Q: What does HSE06 ΔSCF give for a Si atom (bonded to 4 O at 1.60 to 1.61 Å; 4.0 Å into the amorphous SiO2 from the interface) in a stack of (001) silicon with a nitrided SiO₂ dielectric (remark: atoms' shifts narrowly missed their lab check; one small model of the interface; the frozen core made Si's shifts 12% too large in test molecules; includes this model's interface dipole)?
A: The core-level shift (CLS) of Si 2p from its mean binding energy at interior sites of the silicon layer is 3.78 eV.